amorphous In-Zn oxide (In:Zn = 1:3), Zn atom (neighbours O at 1.81, 1.90 and 1.92 Å; nearest metal Zn at 2.76 Å; 2.36 Å from the defect) at an O vacancy (charge +2; the missing O was bonded to 1 In and 3 Zn; nearest metals Zn at 2.4 Å, In at 2.4 Å, Zn at 2.5 Å, Zn at 2.7 Å and Zn at 2.9 Å) by HSE06 ΔSCF on r2SCAN geometries (remark: not checked against measurements; a learned potential made the glass; without the cell's charged background, about 0.2 eV higher per unit of positive charge) -> Zn 2p core-level binding energy shift relative to the Zn average in the defect-free film 1.02 eV
amorphous InZnO_x (In/Zn = 1/1), Zn atom (with a share of the trapped electrons; neighbours O at 1.94 and 1.99 Å; H at 1.88 Å; nearest metal Zn at 2.76 Å; 1.88 Å from the defect) at an O vacancy holding one H (charge -1; as H on metal; the missing O was bonded to 1 In and 2 Zn; nearest metals Zn at 1.8 Å, In at 2.4 Å, Zn at 2.4 Å, In at 3.4 Å and Zn at 3.7 Å) by LAK ΔSCF on r2SCAN geometries (remark: not checked against measurements; a learned potential made the glass; it may ionize in a larger cell; metals trap two of the electrons, and in HSE06 such forms are almost never as stable as charge +1; without the cell's charged background, about 0.2 eV higher per unit of positive charge) -> Zn 2p core-level binding energy shift relative to the Zn average in the defect-free film -0.40 eV